DFT results

1. ZrNb3In10 in Amm2: DFT-r2SCAN magnetic moment per atom 0.00 μB per atom
2. Zr2PbN in P63/mmc: DFT-r2SCAN enthalpy of formation -1.10 eV per atom